How well do first-principles methods describe pyrite-type NiS2 (Pa-3)?

Curie-Weiss temperature
- calculated, DFT-r2SCAN: -359 K
- expt.: -1500 K (pyrite)
- expt.: -1025 K (vaesite, fit to 90-435 K data, magnetic susceptibility)